Formula; Space group; System; Method; Remark; Result
c-Si; -; fluorine-zinc pair (Fᵢ–Zn_Si), overall spin moment 2 μB when the defect charge is +1, 1 μB when it is 0; HISS; "the spin is unsure; this method missed its lab check"; "E(1+/0) - E_VBM 0.14 eV; E_CBM - E(1+/0) 1.28 eV"
RhCl(CO)₂* → Rh(CO)₂* + Cl* on H-precovered Al/Rh-terminated RhAl(110) (11.9 H/nm²); -; periodic surface cell of 1.01 square nanometres; RPBE//rev-vdW-DF2; "the barrier may be too high, as the path starts above the reactants' lowest state; the saddle has no imaginary mode on a rigid slab; the clean surface's value is doubtful"; coverage-induced shift of the transition-state energy from its clean-surface value, both relative to the gas phase 0.61 eV
5-coordinate surface site on α-AlF₃(01-12); -; reaction Al(dmae)3* → Al vacancy + Al(dmae)3(g) (dmae = 2-dimethylaminoethoxide) at a top Al atom (originally bonded to 5 F), in-plane supercell area: 1.92 nm2; rev-vdW-DF2//r2SCAN+rVV10; "not checked against measurements; a state may be metastable; crowded by its periodic images"; E_des of the etch product 5.41 eV
CTa; No. 225; freestanding 0.63 nm (110) film, 4-layer slab at 300 K, current in the [001] direction; r2SCAN; not checked against measurements; "Sharvin conductance per width GSh/W at a Fermi-level offset of -0.2 eV 5.34 G₀/nm; Sharvin conductance per width GSh/W at a Fermi-level offset of -0.1 eV 5.31 G₀/nm; Sharvin conductance per width GSh/W at a Fermi-level offset of +0.1 eV 5.06 G₀/nm; Sharvin conductance per width GSh/W at a Fermi-level offset of +0.2 eV 4.98 G₀/nm"
B₂Hf; No. 191; cobalt diffusion by exchange with a vacancy, on the Hf sublattice, in a pair with one Hf vacancy; r2SCAN; -; "Q_Bader(Co), lowest-energy state 0.69 e; Co magnetic moment in the lowest-energy configuration 2.04 μ_B; relaxation volume Ω_rel of the lowest-energy state -6.8 Å³; shortest Co–B interatomic distance in the most stable configuration 2.39 angstrom; shortest Co–Hf interatomic distance in the most stable configuration 3.01 angstrom"
zinc-blende InP; F-43m; As on In's site, charge +1, 1 unpaired electron, no free-carrier scattering, 1e20 defects/cm³; PBEsol (partly with r2SCAN force constants) + T-matrix and Boltzmann transport; "the same calculation in r2SCAN missed its lab check on dopants that give free carriers; leaves out scattering by the defect's spin or reorientation; from a small supercell, whose images affect the defect strongly"; lattice thermal conductivity at 300 K with defect scattering from the mass difference only 39.4 W/(m K)
amorphous Al₂O₃ with a surface fluorine density of 7.2 nm⁻²; -; "surface Al atom (bonded to F and 3 O; 1.6 Å below the adsorbate-free surface's top heavy atom) beside intact adsorbed AlMe2(OiPr), θ = 0.90 nm⁻²"; r2SCAN ΔSCF on r2SCAN+rVV10 geometries; "its lab check passed, but had no case like this; one small patch, and a learned potential made the glass; the surface is metastable, as it has a lower form; its calibration, in a metal, may not carry over; a bond of the surface opens"; BE(Al 2p3/2) relative to E_vac of the surface prior to adsorption (single-line experimental calibration) 81.07 eV
Zr-doped GaAs (F-43m, 6.9×10²⁰ cm⁻³, 3.12% of Ga sites substituted); -; neutral dopants in a periodic supercell, undoped r2SCAN lattice parameters, without SOC; TASK on r2SCAN geometries; not checked against measurements; "calculated mean height above the valence band edge of the majority-spin impurity band in the forbidden gap 1.42 eV; calculated offset from the valence band maximum to the bottom of the majority-spin in-gap dopant band 1.32 eV; calculated majority-spin in-gap impurity band maximum above the valence band edge 1.53 eV; occupied fraction of the impurity-derived majority-spin gap states 50 %; percentage zirconium character of the dopant-induced in-gap band in the majority spin channel 70 %; proportion of the impurity-induced majority-spin gap states on the zirconium atom's nearest neighbours 4 %"
NH₂- and NH-containing a-Si₃N₄ in a rearranged atomic configuration; -; one impact of a neutral 5 eV Cl atom, at normal incidence, lateral offsets 1.12 Å from N (4.2 Å down from the top) and 0.41 Å from Si (5.2 Å down from the top), surface at 0 K; r2SCAN molecular dynamics; "an atom too slow to escape was removed all the same; one trajectory, not a mean; a learned potential made the glass"; "final KE of the retained atoms (t = 375 fs) 1.22 eV; end-of-run PE gain (after 375 fs) 1.12 eV; energy extracted by the damping forces emulating the rest of the solid over the whole 375 fs run 2.88 eV"
Zn4SeS3; P-43m; interstitial Mg, an ordered alloy; r2SCAN with HSE06 band edges; "a lower state may be missing; the guest may have taken a host atom's site"; "ZPL energy for hole capture by the 0 charge state 2.37 eV; relaxation energy E_rel (hole capture, initial charge 0) 0.45 eV; mean energy of the phonons coupled to hole capture by a centre of charge 0 31 meV; lower bound on the Huang–Rhys factor S for hole capture in charge state 0 14.5; classical NMP hole-capture barrier (initial charge state 0) 2.05 eV; 300 K emission peak width (FWHM) for capture of a VBM hole by the 0 charge state 0.38 eV"
rhombohedral AlLaO₃; No. 167; silver in an interstitial position (Agᵢ), lowest-energy structure on the migration pathway; HSE06; "rough, as the host's stress is far from linear; the supercell may bias an open shell's anisotropy; depends on the cell's size; not checked against measurements"; "lowest principal value of the defect elastic dipole, q = +2, Fermi energy at the valence-band maximum (expansion positive) 22.0 eV; intermediate principal value of the elastic dipole tensor (positive = expansive) for charge state +2, Fermi level at the VBM 26.1 eV; P_max(q = +2, EF = E_VBM), largest eigenvalue of the elastic dipole tensor (positive = expansion) 41.5 eV"
amorphous ternary oxide containing indium and gallium in a mole ratio of 1 to 2; -; "H atom (neighbours Ga at 1.59 Å (which has 3 O), Ga at 2.03 Å (4 O); nearest O at 2.39 and 2.66 Å) at an O vacancy holding one H (charge +1; as H on metal; the missing O was bonded to 3 Ga; nearest metals Ga at 1.9 Å, Ga at 1.9 Å, Ga at 2.6 Å, In at 3.2 Å and Ga at 3.3 Å)"; r2SCAN; "such values missed their lab check, which had only other elements; a learned potential made the glass"; "²H C_Q 0.081 MHz; asymmetry parameter η of the electric field gradient tensor 0.11"
α-cristobalite SiO₂(101) slab bearing 4.9 single silanols (≡Si-OH) per square nanometer of surface; -; band of the O-H stretch of weakly hydrogen-bonded OH bonded to Hf and Si (one mode per cell) at the reacting site after the step Hf-O-H* + TiCl4 → Hf-O-TiCl3* + HCl (earlier: HfCl4 binds at O-H and loses Cl as HCl, then H2O replaces the grafted group's Cl with OH, releasing HCl (three times)), slab model with a cell area of 1.6 nm²; rev-vdW-DF2; the product may have lower forms; mean internuclear distance r of the bonds taking part in the stretch 0.990 angstrom
4H-CSi; No. 186; sulfur-beryllium pair (SC–BeSi), 4H polytype, charge +1, spin 1/2, on the hexagonal site of Si and the quasi-cubic site of C, about C1 symmetry, nucleus: C with 4 Si at 1.88 to 1.90 Å, 2.97 Å from the atom with the most spin; HSE06; -; "A_iso(¹³C) 12.1 MHz; dipolar part of the ¹³C hyperfine interaction, (A∥ − A_iso)/2 8.14 MHz; atomic spin population (Voronoi partitioning) 0.073 electrons; s contribution to the site's PAW-sphere spin magnetisation 0.003 electrons; p-orbital spin population in the atom's PAW sphere 0.044 electrons"
SiH2I adsorbed on Ni/Si-terminated NiSi(111) precovered with 1.3 iPr-amd per nm²; -; 1.54 nm² cell, iPr-amd: N,N'-diisopropylacetamidinate; RPBE//rev-vdW-DF2; the same calculation in rev-vdW-DF2 missed its lab check on clean surfaces; formation energy w.r.t. SiH₄(g) + HI(g) + H₂(g) -0.57 eV
reaction SiHCl3* → SiHCl2* + Cl* on Ni-terminated δ-Ni2Si(100) (axes b < a < c) precovered with 5.7 Cl per nm²; -; periodic surface cell of 1.05 square nanometres; harmonic transition-state theory on optB88-vdW//rev-vdW-DF2; "the same calculation in rev-vdW-DF2 missed its lab check on clean surfaces' barriers; the barrier may be too high, as the path starts above the reactants' lowest state"; "log10 of the forward rate coefficient in s⁻¹ at 200 °C 3.0; log10 of the forward rate coefficient in s⁻¹ at 300 °C 4.6; log10 of the forward rate coefficient in s⁻¹ at 400 °C 5.7; log₁₀ of the reaction probability per gas-surface collision at 300 °C, without blocking by the layer -4.1"
O + IrH(CO)₄ → OH + Ir(CO)₄ (abstraction, gas phase); -; -; PBE0-D3(BJ)//ωB97X-D3(BJ); "the same calculation in ωB97M-V missed its lab check on activation energies; strong spin-orbit coupling is left out"; enthalpy barrier at 298 K with respect to the free reactants on the triplet potential energy surface -11.4 kJ/mol
diamond-cubic Ge; -; substitutional cadmium (CdGe), at the measured lattice, charge -1, spin 1/2, about Cs symmetry, nucleus: Ge with 4 Ge at 2.44 to 2.45 Å, 3.92 Å from the atom with the most spin; HSE06; "probably depends on the cell's size; sensitive to the k-mesh; the isotropic part lacks core polarization"; "⁷³Ge hyperfine principal value A1 (ordered by increasing magnitude) -2.09 MHz; intermediate-magnitude principal value of the ⁷³Ge hyperfine tensor -2.15 MHz; germanium-73 hyperfine interaction along the principal axis of strongest coupling -7.24 MHz"
H loss from Si₃H₈* to give SiH₃SiHSiH₃* and H* on the Si-terminated (210) facet of HfSi (axis convention b < c < a); -; -; rev-vdW-DF2; "this method missed its lab check; the barrier may be too low, as DFT didn't follow the whole path"; ETS − E(gas-phase reactant) -1.84 eV
amorphous Ga2O3; -; "Ga atom (bonded to 5 O and 1 H; to 5 O without the defect; 2.02 Å from the defect) at interstitial H (charge -1; as H on metal; nearest metals Ga at 1.6 Å, Ga at 2.0 Å, Ga at 2.7 Å, Ga at 2.9 Å and Ga at 2.9 Å)"; r2SCAN; "such values missed their lab check; a learned potential made the glass; usually not the lowest form at this charge"; "C_Q(⁷¹Ga) 15.8 MHz; asymmetry parameter η of the electric field gradient tensor 0.51"
cubic CaF₂; -; vacancy-beryllium pair (VCa–BeCa), lowest-energy structure on the migration pathway; HSE06; not checked against measurements; "relaxation volume for q = -2, EF at the VBM 18.3 Å³; relaxation volume in charge state -2 with the Fermi level at the conduction band minimum -6.1 Å³"
CH₂CH(CH₂)NH₂_ads → CH₂CH(CH₂)NH_ads + H_ads on aluminum-terminated NiAl(100); -; -; r2SCAN+rVV10//rev-vdW-DF2; the same calculation in rev-vdW-DF2 missed its lab check; transition-state energy relative to the adsorbed reactant 1.42 eV
an extra Mo atom in borophosphosilicate glass with three B and two P to 14 Si; -; charge +3, Fermi level at mid-gap, mean over cells' lowest sites; HSE06 on r2SCAN geometries; "not checked against measurements; the glass is a bond-switching model"; E_sol (ref. free Mo atom) 0.52 eV
Ti substituting for Si at the coincidence interface of tetragonal WSi2(110) with N-terminated TiN(111); -; one solute atom per 0.71 nm², matched at 4:9 surface cells, rotated by 0.2°, TiN strained by 1.2% and 0.4%; PBEsol; "not checked against measurements; an idealized interface, with no sites tried inside the TiN; the solute relaxes over 1 Å off that site"; min E_seg vs. substitutional solute in bulk WSi₂ (E_seg < 0: segregation favored) -2.59 eV